Computed values

Q: What does DFT-r2SCAN give for hexagonal Ti$_5$CSb$_3$ (space group P6$_3$/mcm, No. 193)?
A: The formation energy is -0.7 eV/atom.

Q: What does DFT-r2SCAN give for orthorhombic Sr$_3$Cu$_2$O$_5$ (space group Immm, No. 71)?
A: The calculated smallest direct gap is 1.22 eV.

Q: What does r2SCAN+rVV10 give for tetragonal TlLa$_5$Se$_8$ (space group I$\bar{4}$, No. 82)?
A: The formation energy is -2.2 eV/atom.

Q: What does DFT-r2SCAN give for tetragonal Co$_2$SeCl$_2$ (space group I$\bar{4}$m2, No. 119)?
A: The formation energy is -0.7 eV/atom.

Task: estimate the r2SCAN+U result for rhombohedral NiCrO$_3$ (space group R3c, No. 161).
Answer: current spin polarization P (maximized over direction) 0.0 %, largest altermagnetic band splitting 0.00 eV, average altermagnetic (AM) splitting of opposite-spin bands 0.000 eV and energy by which the lowest altermagnetic ordering is favored over its best non-AM competitor -156.0 meV per magnetic atom

Q: What does r2SCAN+U give for triclinic Mn$_5$Cl$_{12}$ (space group P$\bar{1}$, No. 2)?
A: The D$_{calc}$ is 2.97 g/cm^3, the formation energy with respect to competing phases is 40 meV per atom and the density of states at the Fermi energy is 0.37 per eV per atom.

Task: estimate the DFT-r2SCAN result for trigonal GdRhC$_6$ (space group P$\bar{3}$m1, No. 164).
Answer: D$_{calc}$ 5.60 g/cm^3, formation energy with respect to competing phases 152 meV per atom, E$_{coh}$ 6.94 eV/atom and density of states at the Fermi energy 0.35 per eV per atom

As measured, BaMnF4 (Cmc21) has a density of 4.634 g/cm³ (orthorhombic, single crystal, 298 K, X-ray lattice constants).
Q: What does r2SCAN+U+rVV10 give for orthorhombic BaMnF$_4$ (space group Cmc2$_1$, No. 36)?
A: The D$_{calc}$ is 4.76 g/cm^3 and the formation energy with respect to competing phases is 0 meV per atom.